Calculated properties

(101) surface of α-cristobalite SiO₂ with 4.9 Q³ silanols/nm², band of the Ru-C stretch of C bonded to O and Ru (one mode per cell) at the reacting site after the step O-Ru(C5H5)(CO)2* + H2O → O-Ru(OH)(CO)2* + CpH (earlier: RuCpEt(CO)2 binds at O-H and loses Et as C2H6), cell area 1.6 nm² by rev-vdW-DF2 (remark: not checked against measurements; the product may have lower forms) -> out-of-plane IR intensity per cell 1.0 km/mol
otherwise H-covered Si(111), band of the bend of SiH bonded to three Si (2 modes per cell) at the reacting site after the step Si2H6(g) → Si2H5* + H* (at two neighbouring top atoms (bare Si and bare Si)), 1.2 nm² cell by rev-vdW-DF2 (remark: not checked against measurements; the product may have lower forms) -> out-of-plane IR intensity per cell 0.3 km/mol
hydroxylated α-Al₂O₃(0001) surface with 15.3 bridging OH groups per nm², band of the Al-O stretch of O bonded to two Al and Ru (mixed with the Ru-O stretch of O bonded to two Al and Ru; one mode per cell) at the reacting site after the step O-H* + RuCp2 → O-Ru(C5H5)* + CpH, cell area 1.4 nm² by rev-vdW-DF2 (remark: not checked against measurements; the product may have lower forms) -> out-of-plane IR intensity per cell 43 km/mol
amorphous Si₃N₄ surface carrying 4.3 × 10¹⁴ NH₂/cm² and 4.3 × 10¹⁴ NH/cm², band of the symmetric N-C stretch of CH3 bonded to N (mixed with the rock of CH3 bonded to N; the higher in wavenumber of 2 such; 2 modes per cell) at the reacting site after the step N-H* + Hf(NMe2)4 → N-Hf(NMe2)3* + HNMe2, cell area 1.2 nm² by PBEsol (remark: not checked against measurements; one small patch, and a learned potential made the glass; the product may have lower forms; rough, from few k-points) -> in-plane IR intensity per cell (x + y) 190 km/mol
NH-terminated TiN(111), with NH occupying all the next-layer N sites, band of the N-H stretch of hydrogen-bonded NH bonded to three Ti (2 modes per cell) at the reacting site after the step N-H* + MoO2Cl2 → N-MoO2Cl* + HCl, cell area 0.9 nm² by r2SCAN+rVV10 (remark: not checked against measurements; an idealized termination; the product may have lower forms) -> out-of-plane IR intensity per cell 10 km/mol
amorphous InGaZnO4 with 6.9 OH per nm², band of the rock of CH3 bonded to Si (the highest in wavenumber of 3 such; 3 modes per cell) at the reacting site after the step O-H* + SiMe3(NMe2) → O-SiMe3* + HNMe2, 1.2 nm² cell by PBEsol (remark: not checked against measurements; one small patch, and a learned potential made the glass; the product may have lower forms) -> out-of-plane IR intensity per cell 44 km/mol
otherwise H-covered Ge(110), band of the symmetric B-H stretch of BH2 bonded to two Ge (one mode per cell) at the reacting site after the step B2H6(g) → BH3* + BH3(g) (at two bonded surface atoms (bare Ge and bare Ge)), 1.4 nm² cell by r2SCAN+rVV10 (remark: not checked against measurements; the product may have lower forms) -> out-of-plane IR intensity per cell 20 km/mol
clean Mo(110), band of the skeletal bend at CH bonded to two C and Ru (the lower in wavenumber of 2 such; 2 modes per cell) at the reacting site after the step RuCp2 → Ru(C5H5)* + C5H5*, cell area 1.1 nm² by PBEsol (remark: not checked against measurements; the product may have lower forms) -> out-of-plane IR intensity per cell 0.0 km/mol
clean Ru(0001), band of the skeletal bend at C bonded to O and W (mixed with the skeletal bend at C bonded to O, two Ru and W; skeletal bend at W bonded to five C and four Ru; the lower in wavenumber of 2 such; 2 modes per cell) at the reacting site after the step W(CO)6 → W(CO)5* + CO*, cell area 1.0 nm² by rev-vdW-DF2 (remark: not checked against measurements; the product may have lower forms) -> out-of-plane IR intensity per cell 1.9 km/mol
hydroxylated (001) surface of monoclinic HfO₂ with 7.6 bridging OH groups per nm², band of the bend of OH bonded to two Hf (mixed with the Hf-O stretch of OH bonded to two Hf; the 3rd highest in wavenumber of 3 such; one mode per cell) at the reacting site after the step O-H* + O-MoO2Cl* → (O)2MoO2* + HCl (earlier: MoO2Cl2 binds at O-H and loses Cl as HCl), cell area 1.1 nm² by PBEsol (remark: not checked against measurements; the product may have lower forms; less sure, as it couples to atoms that were held; rough, from few k-points) -> in-plane IR intensity per cell (x + y) 240 km/mol
hydroxylated bixbyite Y2O3(111), with 3.1 bridging OH per nm², band of the Si-O stretch of O bonded to Si and two Y (one mode per cell) at the reacting site after the step O-H* + SiMe3(NMe2) → O-SiMe3* + HNMe2, 1.9 nm² cell by PBEsol (remark: not checked against measurements; the product may have lower forms; rough, from few k-points) -> in-plane IR intensity per cell (x + y) 130 km/mol